1. Ni₇Fe₂ (P-31m): BEEF-vdW (remark: doubtful: it includes the strain energy of another functional's geometry) formation energy 0.0 eV per atom